Crystal  System  Theory  Remark  Result
Mo(NH)Cl* → MoNCl* + H* on the Mo/N-terminated β-Mo2N(001) surface  -  harmonic transition-state theory on optB88-vdW//rev-vdW-DF2  the same calculation in rev-vdW-DF2 missed its lab check on barriers  lg(k_fwd/s⁻¹) at 200 °C 2.5; lg(k_fwd/s⁻¹) at 300 °C 4.3; lg(k_fwd/s⁻¹) at 400 °C 5.6; log10(k_rev/s⁻¹) at 300 °C, per site at unit coverages 3.8
the reaction CH3C(CH)CH2* → CH3C(CH)CH* + H* on Al/Sc-terminated Al3Sc(111)  -  harmonic transition-state theory on r²SCAN+rVV10//rev-vdW-DF2  the same calculation in rev-vdW-DF2 missed its lab check on barriers  lg(k_fwd/s⁻¹) at 200 °C 9.3; lg(k_fwd/s⁻¹) at 300 °C 10.0; lg(k_fwd/s⁻¹) at 400 °C 10.5; log10(k_rev/s⁻¹) at 300 °C, per site at unit coverages 4.6
surface reaction C2H2_ads → CHC_ads + H_ads on single-crystal W(110)  -  harmonic transition-state theory on RPBE//rev-vdW-DF2  -  lg(k_fwd/s⁻¹) at 200 °C 1.9; lg(k_fwd/s⁻¹) at 300 °C 3.9; lg(k_fwd/s⁻¹) at 400 °C 5.4; log10(k_rev/s⁻¹) at 300 °C, per site at unit coverages 3.2; common logarithm of the reaction probability per molecule striking the surface from the gas at 300 °C 0.0
surface reaction SiHF* → SiH* + F* on the Si-terminated IrSi(011) surface (axes b < a < c)  -  harmonic transition-state theory on r²SCAN+rVV10//rev-vdW-DF2  the same calculation in rev-vdW-DF2 missed its lab check on barriers  lg(k_fwd/s⁻¹) at 200 °C 7.8; lg(k_fwd/s⁻¹) at 300 °C 8.6; lg(k_fwd/s⁻¹) at 400 °C 9.2; log10(k_rev/s⁻¹) at 300 °C, per site at unit coverages 8.7
reaction SiN(C(CH3)(NCH3))(CH3)* → Me-amd* + Si* on Sc/Si-terminated ScSi(010) (axes c < a < b)  Me-amd: N,N'-dimethylacetamidinate  harmonic transition-state theory on RPBE//rev-vdW-DF2  the program warned about an electronic state  lg(k_fwd/s⁻¹) at 200 °C 12.2; lg(k_fwd/s⁻¹) at 300 °C 12.3; lg(k_fwd/s⁻¹) at 400 °C 12.4; log10(k_rev/s⁻¹) at 300 °C, per site at unit coverages -0.4
dissociation of adsorbed Mo(N(CH3)2) into Mo* and N(CH3)2* on Mo(110)  -  harmonic transition-state theory on rev-vdW-DF2  this method missed its lab check on barriers  lg(k_fwd/s⁻¹) at 200 °C 7.9; lg(k_fwd/s⁻¹) at 300 °C 8.7; lg(k_fwd/s⁻¹) at 400 °C 9.3; log10(k_rev/s⁻¹) at 300 °C, per site at unit coverages 7.3
reaction Ir(EtCp)(chd)* + O* → Ir(chd)* + cyclo[C(CH2CH3)(O)CHCHCHCH]* on Ir(111)  chd: 1,3-cyclohexadiene  harmonic transition-state theory on r²SCAN+rVV10//rev-vdW-DF2  the same calculation in rev-vdW-DF2 missed its lab check on barriers; the path may rise further; only an estimate, as no saddle converged  log10 of the forward rate constant in s⁻¹ at 200 °C, per site at unit coverages 2.2; log10 of the forward rate constant in s⁻¹ at 300 °C, per site at unit coverages 4.1; log10 of the forward rate constant in s⁻¹ at 400 °C, per site at unit coverages 5.5; log10(k_rev/s⁻¹) at 300 °C, per site at unit coverages -18.3
the reaction Ta(N(CH3)2)4(NH)* → Ta(N(CH3)2)3(NH)* + N(CH3)2* on N-terminated ε-TaN(10-11)  -  harmonic transition-state theory on rev-vdW-DF2  this method missed its lab check on barriers; no saddle, as the path falls straight to the products  lg(k_fwd/s⁻¹) at 200 °C 9.8; lg(k_fwd/s⁻¹) at 300 °C 10.4; lg(k_fwd/s⁻¹) at 400 °C 10.8; log10(k_rev/s⁻¹) at 300 °C, per site at unit coverages -8.6
the reaction AlF* → Al* + F* on Al/Rh-terminated RhAl(110)  -  harmonic transition-state theory on RPBE//rev-vdW-DF2  -  lg(k_fwd/s⁻¹) at 200 °C -5.8; lg(k_fwd/s⁻¹) at 300 °C -2.6; lg(k_fwd/s⁻¹) at 400 °C -0.3; log10(k_rev/s⁻¹) at 300 °C, per site at unit coverages 10.8; common logarithm of the reaction probability per molecule striking the surface from the gas at 300 °C 0.0
decomposition of surface-bound H2O to surface-bound OH and H on Ru(0001) with 7.9 coadsorbed O atoms per nm²  supercell area of 1.02 nm²  harmonic transition-state theory on r²SCAN+rVV10//rev-vdW-DF2  the same calculation in rev-vdW-DF2 missed its lab check on clean surfaces' barriers  lg(k_fwd/s⁻¹) at 200 °C 1.6; lg(k_fwd/s⁻¹) at 300 °C 3.5; lg(k_fwd/s⁻¹) at 400 °C 4.9; log10(k_rev/s⁻¹) at 300 °C, per site at unit coverages 7.0; log10 γ (reaction probability per gas-phase collision with the surface, no blocking by the layer, 300 °C) -4.6
splitting of MoO(OH)Cl2* into MoOCl2* and OH* on the Mo5Si3(110) surface with silicon as the outermost layer  -  harmonic transition-state theory on optB88-vdW//rev-vdW-DF2  the same calculation in rev-vdW-DF2 missed its lab check on barriers; a bond is so stretched that an adsorbate may be little more than its pieces; the barrier may be far too high, as the path may not begin at the reactant's lowest pose; no saddle, as the path falls straight to the products  lg(k_fwd/s⁻¹) at 200 °C 6.7; lg(k_fwd/s⁻¹) at 300 °C 7.6; lg(k_fwd/s⁻¹) at 400 °C 8.3
*NH3 → *NH2 + *H on the Hf/N-terminated HfN(100) facet  -  harmonic transition-state theory on r²SCAN+rVV10//rev-vdW-DF2  the same calculation in rev-vdW-DF2 missed its lab check on barriers; the program warned about an electronic state  lg(k_fwd/s⁻¹) at 200 °C 3.0; lg(k_fwd/s⁻¹) at 300 °C 4.5; lg(k_fwd/s⁻¹) at 400 °C 5.6; log10(k_rev/s⁻¹) at 300 °C, per site at unit coverages -2.1; common logarithm of the reaction probability per molecule striking the surface from the gas at 300 °C -0.9
the reaction CH3O* → CH3* + O* on Rh(211)  -  harmonic transition-state theory on optB88-vdW//rev-vdW-DF2  the same calculation in rev-vdW-DF2 missed its lab check on barriers  lg(k_fwd/s⁻¹) at 200 °C -1.9; lg(k_fwd/s⁻¹) at 300 °C 0.7; lg(k_fwd/s⁻¹) at 400 °C 2.6; log10(k_rev/s⁻¹) at 300 °C, per site at unit coverages -2.0
SiI3CH2CHCH2* → CH2CHCH2* + SiI3* on Ni-terminated δ-Ni2Si(100) (b < a < c)  -  harmonic transition-state theory on optB88-vdW//rev-vdW-DF2  the same calculation in rev-vdW-DF2 missed its lab check on barriers; only an estimate, as no saddle converged  lg(k_fwd/s⁻¹) at 200 °C 8.7; lg(k_fwd/s⁻¹) at 300 °C 9.6; lg(k_fwd/s⁻¹) at 400 °C 10.2; log10(k_rev/s⁻¹) at 300 °C, per site at unit coverages -1.0; common logarithm of the reaction probability per molecule striking the surface from the gas at 300 °C 0.0
dissociation of adsorbed CH3I into CH3* and I* on Si-terminated Mo3Si(110)  -  harmonic transition-state theory on rev-vdW-DF2  this method missed its lab check on barriers  lg(k_fwd/s⁻¹) at 200 °C 5.1; lg(k_fwd/s⁻¹) at 300 °C 6.4; lg(k_fwd/s⁻¹) at 400 °C 7.3; log10(k_rev/s⁻¹) at 300 °C, per site at unit coverages -4.2; common logarithm of the reaction probability per molecule striking the surface from the gas at 300 °C -2.6
reaction CHNH2* → CNH2* + H* on Si-terminated ZrSi2(021) (axes c < a < b)  -  harmonic transition-state theory on optB88-vdW//rev-vdW-DF2  the same calculation in rev-vdW-DF2 missed its lab check on barriers  lg(k_fwd/s⁻¹) at 200 °C 3.7; lg(k_fwd/s⁻¹) at 300 °C 5.4; lg(k_fwd/s⁻¹) at 400 °C 6.5; log10(k_rev/s⁻¹) at 300 °C, per site at unit coverages 6.8
the reaction cyclo[C(CH2CH3)CH2CH2CH2CH]* → cyclo[C(CH2CH3)CH2CH2CHCH]* + H* on Ru/Si-terminated CsCl-type RuSi(110)  -  harmonic transition-state theory on rev-vdW-DF2  this method missed its lab check on barriers  lg(k_fwd/s⁻¹) at 200 °C 4.9; lg(k_fwd/s⁻¹) at 300 °C 6.2; lg(k_fwd/s⁻¹) at 400 °C 7.2; log10(k_rev/s⁻¹) at 300 °C, per site at unit coverages 7.5; common logarithm of the reaction probability per molecule striking the surface from the gas at 300 °C -4.1
MoO2I2* → MoO2I* + I* on the Si-terminated (10-11) surface of hexagonal MoSi2  -  harmonic transition-state theory on RPBE//rev-vdW-DF2  it probably has a faster way to split  lg(k_fwd/s⁻¹) at 200 °C 12.4; lg(k_fwd/s⁻¹) at 300 °C 12.4; lg(k_fwd/s⁻¹) at 400 °C 12.4; common logarithm of the reaction probability per molecule striking the surface from the gas at 300 °C 0.0
TiCl3(a) → TiCl2(a) + Cl(a) step on the C49-TiSi2(021) slab terminated by Si (bulk cell with a < c < b)  -  harmonic transition-state theory on r²SCAN+rVV10//rev-vdW-DF2  the same calculation in rev-vdW-DF2 missed its lab check on barriers; the surface itself rearranges  lg(k_fwd/s⁻¹) at 200 °C 7.3; lg(k_fwd/s⁻¹) at 300 °C 8.3; lg(k_fwd/s⁻¹) at 400 °C 9.0; log10(k_rev/s⁻¹) at 300 °C, per site at unit coverages 6.3
the reaction Ni(tmeda)Cl2* + BH2* → Ni(tmeda)Cl* + BH2Cl* on Ni(111)  tmeda: tetramethylethylenediamine  harmonic transition-state theory on rev-vdW-DF2  this method missed its lab check on barriers; the path may rise further; the barrier may be far too high, as the path may not begin at the reactant's lowest pose; only an estimate, as no saddle converged  log10 of the forward rate constant in s⁻¹ at 200 °C, per site at unit coverages 9.3; log10 of the forward rate constant in s⁻¹ at 300 °C, per site at unit coverages 9.8; log10 of the forward rate constant in s⁻¹ at 400 °C, per site at unit coverages 10.2; log10(k_rev/s⁻¹) at 300 °C, per site at unit coverages 3.9
surface reaction Al(N(CH3)2)2(ads) + TaBr5(ads) → Al(N(CH3)2)2Br(ads) + TaBr4(ads) on Al-terminated Al3Ta(110)  -  harmonic transition-state theory on RPBE//rev-vdW-DF2  only an estimate, as no saddle converged; further bonds break past the saddle  log10 of the forward rate constant in s⁻¹ at 200 °C, per site at unit coverages 8.4; log10 of the forward rate constant in s⁻¹ at 300 °C, per site at unit coverages 9.1; log10 of the forward rate constant in s⁻¹ at 400 °C, per site at unit coverages 9.6; log10(k_rev/s⁻¹) at 300 °C, per site at unit coverages -3.1
reaction Rh(C2H4)* → Rh* + C2H4* on Si-terminated MnP-type RhSi(011) (axes b < a < c)  -  harmonic transition-state theory on rev-vdW-DF2  this method missed its lab check on barriers  lg(k_fwd/s⁻¹) at 200 °C -0.7; lg(k_fwd/s⁻¹) at 300 °C 1.5; lg(k_fwd/s⁻¹) at 400 °C 3.1; log10(k_rev/s⁻¹) at 300 °C, per site at unit coverages 7.2
SiH3N(CH3)2* → N(CH3)2* + SiH3* reaction on silicon-terminated PtSi(011) (axes b < a < c)  -  harmonic transition-state theory on rev-vdW-DF2  this method missed its lab check on barriers  lg(k_fwd/s⁻¹) at 200 °C 8.1; lg(k_fwd/s⁻¹) at 300 °C 8.9; lg(k_fwd/s⁻¹) at 400 °C 9.5; log10(k_rev/s⁻¹) at 300 °C, per site at unit coverages 0.7; common logarithm of the reaction probability per molecule striking the surface from the gas at 300 °C 0.0
dissociation of adsorbed SiH3CH3 into SiH2CH3* and H* on Si-terminated NiSi2(111)  -  harmonic transition-state theory on rev-vdW-DF2  this method missed its lab check on barriers  lg(k_fwd/s⁻¹) at 200 °C 4.8; lg(k_fwd/s⁻¹) at 300 °C 6.0; lg(k_fwd/s⁻¹) at 400 °C 6.9; log10(k_rev/s⁻¹) at 300 °C, per site at unit coverages 0.4; common logarithm of the reaction probability per molecule striking the surface from the gas at 300 °C -6.6
reaction Al(EtCp)Cl2* → Al(EtCp)Cl* + Cl* on Al/Ir-terminated IrAl(110)  -  harmonic transition-state theory on RPBE//rev-vdW-DF2  -  lg(k_fwd/s⁻¹) at 200 °C 8.8; lg(k_fwd/s⁻¹) at 300 °C 9.5; lg(k_fwd/s⁻¹) at 400 °C 10.0; log10(k_rev/s⁻¹) at 300 °C, per site at unit coverages 8.6; common logarithm of the reaction probability per molecule striking the surface from the gas at 300 °C -0.6
the reaction Ni(tmeda)Cl2* + Al(CH3)2* → Ni(tmeda)Cl* + Al(CH3)2Cl* on Al/Ni-terminated NiAl(110)  tmeda: tetramethylethylenediamine  harmonic transition-state theory on optB88-vdW//rev-vdW-DF2  the same calculation in rev-vdW-DF2 missed its lab check on barriers; only an estimate, as no saddle converged; further bonds break past the saddle  log10 of the forward rate constant in s⁻¹ at 200 °C, per site at unit coverages 11.4; log10 of the forward rate constant in s⁻¹ at 300 °C, per site at unit coverages 11.4; log10 of the forward rate constant in s⁻¹ at 400 °C, per site at unit coverages 11.3; log10(k_rev/s⁻¹) at 300 °C, per site at unit coverages 2.6
SiI3CH2CHCH2* dissociation into CH2CHCH2* and SiI3* on the Co/Si-terminated CoSi(100) surface  -  harmonic transition-state theory on optB88-vdW//rev-vdW-DF2  the same calculation in rev-vdW-DF2 missed its lab check on barriers; a lower path, on which other bonds change too, may exist  lg(k_fwd/s⁻¹) at 200 °C 3.0; lg(k_fwd/s⁻¹) at 300 °C 4.9; lg(k_fwd/s⁻¹) at 400 °C 6.3; log10(k_rev/s⁻¹) at 300 °C, per site at unit coverages -6.4; common logarithm of the reaction probability per molecule striking the surface from the gas at 300 °C 0.0
Me-amd* + SiH2* formation from SiH2N(C(CH3)(NCH3))(CH3)* on (111)-oriented, Si-terminated CoSi2  Me-amd: N,N'-dimethylacetamidinate  harmonic transition-state theory on optB88-vdW//rev-vdW-DF2  the same calculation in rev-vdW-DF2 missed its lab check on barriers  lg(k_fwd/s⁻¹) at 200 °C 3.9; lg(k_fwd/s⁻¹) at 300 °C 5.4; lg(k_fwd/s⁻¹) at 400 °C 6.5; log10(k_rev/s⁻¹) at 300 °C, per site at unit coverages 7.6
reaction Hf(N(CH3)2)2* → Hf(N(CH3)2)* + N(CH3)2* on Si-terminated HfSi(210) (axes b < c < a)  -  harmonic transition-state theory on rev-vdW-DF2  this method missed its lab check on barriers; the saddle has no imaginary mode on a rigid slab  lg(k_fwd/s⁻¹) at 200 °C -2.5; lg(k_fwd/s⁻¹) at 300 °C 0.3; lg(k_fwd/s⁻¹) at 400 °C 2.3; log10(k_rev/s⁻¹) at 300 °C, per site at unit coverages 9.0
Ti(NH3)I* → Ti(NH2)(HI)* on N/Ti-terminated TiN(100)  -  harmonic transition-state theory on optB88-vdW//rev-vdW-DF2  the same calculation in rev-vdW-DF2 missed its lab check on barriers; the barrier may be too low, as DFT didn't follow the whole path  lg(k_fwd/s⁻¹) at 200 °C -8.4; lg(k_fwd/s⁻¹) at 300 °C -4.5; lg(k_fwd/s⁻¹) at 400 °C -1.8; base-10 logarithm of the reverse reaction rate constant in s⁻¹ at 300 °C 5.0
splitting of CH2CC* into co-products CH2* and C2* on the (111) face of copper  -  harmonic transition-state theory on r²SCAN+rVV10//rev-vdW-DF2  the same calculation in rev-vdW-DF2 missed its lab check on barriers  lg(k_fwd/s⁻¹) at 200 °C -7.7; lg(k_fwd/s⁻¹) at 300 °C -4.1; lg(k_fwd/s⁻¹) at 400 °C -1.6; log10(k_rev/s⁻¹) at 300 °C, per site at unit coverages 5.6
the reaction Ta(N(CH3)2)* → Ta(CH3NCH2)* + H* on Si-terminated TaSi2(10-12)  -  harmonic transition-state theory on optB88-vdW//rev-vdW-DF2  the same calculation in rev-vdW-DF2 missed its lab check on barriers; the barrier may be too low, as DFT didn't follow the whole path  lg(k_fwd/s⁻¹) at 200 °C 2.4; lg(k_fwd/s⁻¹) at 300 °C 4.2; lg(k_fwd/s⁻¹) at 400 °C 5.4; log10(k_rev/s⁻¹) at 300 °C, per site at unit coverages 5.7